Calculations on NaSnP in P63mc with r2SCAN+rVV10 yield a shear modulus μ of 22.9 GPa, a Young's modulus of 56.7 GPa, a Poisson's coefficient ν of 0.24, a ρ_calc of 3.80 g/cm3, a bulk modulus under hydrostatic loading of 33.8 GPa and a universal anisotropy index (5G_V/GR + KV/KR − 6) of 0.89. Calculations on ZrZn2Sn in P4/mmm with r2SCAN yield a shear modulus μ of 63.1 GPa, a Young's modulus of 157 GPa, a Poisson's coefficient ν of 0.24, a ρ_calc of 7.80 g/cm3, a bulk modulus under hydrostatic loading of 102 GPa and a universal anisotropy index (5G_V/GR + KV/KR − 6) of 0.02. With r2SCAN, we obtain for Ti2Ni2Pd in P4/mbm a shear modulus μ of 74.9 GPa, a Young's modulus of 197 GPa, a Poisson's coefficient ν of 0.32, a ρ_calc of 7.86 g/cm3, a bulk modulus under hydrostatic loading of 180 GPa and a universal anisotropy index (5G_V/GR + KV/KR − 6) of 0.15. Calculations on PtAsSe4 in C2/m with r2SCAN+rVV10 yield a shear modulus μ of 19.9 GPa, a Young's modulus of 50.2 GPa, a Poisson's coefficient ν of 0.26, a ρ_calc of 7.31 g/cm3, a bulk modulus under hydrostatic loading of 19.7 GPa and a universal anisotropy index (5G_V/GR + KV/KR − 6) of 6.2. Calculations on CuMgF5 in C2/c with r2SCAN yield a shear modulus μ of 34.3 GPa, a Young's modulus of 91.2 GPa, a Poisson's coefficient ν of 0.33, a ρ_calc of 3.75 g/cm3, a bulk modulus under hydrostatic loading of 89.7 GPa and a universal anisotropy index (5G_V/GR + KV/KR − 6) of 6.4. Calculations on Lu4Rh7Ge6 in Im-3m with r2SCAN yield a shear modulus μ of 90.3 GPa, a Young's modulus of 227 GPa, a Poisson's coefficient ν of 0.26, a ρ_calc of 10.9 g/cm3, a bulk modulus under hydrostatic loading of 156 GPa and a universal anisotropy index (5G_V/GR + KV/KR − 6) of 0.06. With r2SCAN, we obtain for PtHg2 in P4/mmm a shear modulus μ of 28.9 GPa, a Young's modulus of 79.0 GPa, a Poisson's coefficient ν of 0.37, a ρ_calc of 14.8 g/cm3, a bulk modulus under hydrostatic loading of 96.6 GPa and a universal anisotropy index (5G_V/GR + KV/KR − 6) of 2.3. Measurements on it find a density of 15.6 g/cm³ (PtHg2 type, tetragonal, calculated from lattice parameters). Calculations on K2ZnSb(SH)S3 in P-1 with r2SCAN yield a shear modulus μ of 12.5 GPa, a Young's modulus of 31.5 GPa, a Poisson's coefficient ν of 0.26, a ρ_calc of 2.94 g/cm3, a bulk modulus under hydrostatic loading of 21.7 GPa and a universal anisotropy index (5G_V/GR + KV/KR − 6) of 0.56. Calculations on ZrCuSi2 in P4/nmm with r2SCAN yield a shear modulus μ of 92.7 GPa, a Young's modulus of 227 GPa, a Poisson's coefficient ν of 0.22, a ρ_calc of 5.66 g/cm3, a bulk modulus under hydrostatic loading of 136 GPa and a universal anisotropy index (5G_V/GR + KV/KR − 6) of 0.45. With r2SCAN, we obtain for Ta3VW4 in P4/mmm a shear modulus μ of 65.8 GPa, a Young's modulus of 182 GPa, a Poisson's coefficient ν of 0.38, a ρ_calc of 17 g/cm3, a bulk modulus under hydrostatic loading of 256 GPa and a universal anisotropy index (5G_V/GR + KV/KR − 6) of 0.28. With r2SCAN+U, we obtain for ZnNi2TeO6 in Pnnm a shear modulus μ of 77.5 GPa, a Young's modulus of 202 GPa, a Poisson's coefficient ν of 0.30, a ρ_calc of 6.18 g/cm3, a bulk modulus under hydrostatic loading of 166 GPa and a universal anisotropy index (5G_V/GR + KV/KR − 6) of 0.13. With r2SCAN, we obtain for Ta8B11 in Imm2 a shear modulus μ of 229 GPa, a Young's modulus of 549 GPa, a Poisson's coefficient ν of 0.20, a ρ_calc of 13.2 g/cm3, a bulk modulus under hydrostatic loading of 303 GPa and a universal anisotropy index (5G_V/GR + KV/KR − 6) of 0.11. Calculations on Ba2PdH4 in Pnma with r2SCAN yield a shear modulus μ of 23.4 GPa, a Young's modulus of 58.9 GPa, a Poisson's coefficient ν of 0.26, a ρ_calc of 5.40 g/cm3, a bulk modulus under hydrostatic loading of 40.6 GPa and a universal anisotropy index (5G_V/GR + KV/KR − 6) of 0.04. Calculations on Sc6SiTe3Se2 in C2/m with r2SCAN yield a shear modulus μ of 46.4 GPa, a Young's modulus of 115 GPa, a Poisson's coefficient ν of 0.24, a ρ_calc of 5.05 g/cm3, a bulk modulus under hydrostatic loading of 73.4 GPa and a universal anisotropy index (5G_V/GR + KV/KR − 6) of 0.50. With r2SCAN, we obtain for SrCu2Ag3 in P6/mmm a shear modulus μ of 29.2 GPa, a Young's modulus of 78.0 GPa, a Poisson's coefficient ν of 0.34, a ρ_calc of 7.72 g/cm3, a bulk modulus under hydrostatic loading of 78.5 GPa and a universal anisotropy index (5G_V/GR + KV/KR − 6) of 0.05. With r2SCAN, we obtain for SrCuAl2 in Cmcm a shear modulus μ of 38.9 GPa, a Young's modulus of 93.8 GPa, a Poisson's coefficient ν of 0.21, a ρ_calc of 3.93 g/cm3, a bulk modulus under hydrostatic loading of 51.6 GPa and a universal anisotropy index (5G_V/GR + KV/KR − 6) of 0.56. Calculations on Mg4B6O13 in I-43m with r2SCAN yield a shear modulus μ of 92.7 GPa, a Young's modulus of 238 GPa, a Poisson's coefficient ν of 0.28, a ρ_calc of 2.94 g/cm3, a bulk modulus under hydrostatic loading of 183 GPa and a universal anisotropy index (5G_V/GR + KV/KR − 6) of 0.01. With r2SCAN, we obtain for ZrTi3Co2 in Cmcm a shear modulus μ of 34.5 GPa, a Young's modulus of 95.6 GPa, a Poisson's coefficient ν of 0.39, a ρ_calc of 6.24 g/cm3, a bulk modulus under hydrostatic loading of 141 GPa and a universal anisotropy index (5G_V/GR + KV/KR − 6) of 4.1. With r2SCAN, we obtain for Sc2HfNbN4 in P2/m a shear modulus μ of 176 GPa, a Young's modulus of 429 GPa, a Poisson's coefficient ν of 0.22, a ρ_calc of 7.75 g/cm3, a bulk modulus under hydrostatic loading of 255 GPa and a universal anisotropy index (5G_V/GR + KV/KR − 6) of 0.11. Calculations on LaZnF5 in C2/c with r2SCAN yield a shear modulus μ of 24.8 GPa, a Young's modulus of 67.6 GPa, a Poisson's coefficient ν of 0.36, a ρ_calc of 4.37 g/cm3, a bulk modulus under hydrostatic loading of 80.3 GPa and a universal anisotropy index (5G_V/GR + KV/KR − 6) of 5.4. Calculations on Zn3Al4Cr2O12 in C2/m with r2SCAN+U yield a shear modulus μ of 101 GPa, a Young's modulus of 261 GPa, a Poisson's coefficient ν of 0.29, a ρ_calc of 4.88 g/cm3, a bulk modulus under hydrostatic loading of 207 GPa and a universal anisotropy index (5G_V/GR + KV/KR − 6) of 0.53. With r2SCAN, we obtain for Ba2LaCu5S6 in C2/m a shear modulus μ of 30.6 GPa, a Young's modulus of 77.9 GPa, a Poisson's coefficient ν of 0.27, a ρ_calc of 5.25 g/cm3, a bulk modulus under hydrostatic loading of 56.2 GPa and a universal anisotropy index (5G_V/GR + KV/KR − 6) of 0.60. Calculations on AgNbS4 in P1 with r2SCAN yield a shear modulus μ of 9.7 GPa, a Young's modulus of 25.9 GPa, a Poisson's coefficient ν of 0.34, a ρ_calc of 3.91 g/cm3, a bulk modulus under hydrostatic loading of 14.9 GPa and a universal anisotropy index (5G_V/GR + KV/KR − 6) of 20. With r2SCAN, we obtain for Mn2Zn6Ge in C2/m a shear modulus μ of 47.0 GPa, a Young's modulus of 119 GPa, a Poisson's coefficient ν of 0.27, a ρ_calc of 7.42 g/cm3, a bulk modulus under hydrostatic loading of 86.7 GPa and a universal anisotropy index (5G_V/GR + KV/KR − 6) of 0.16.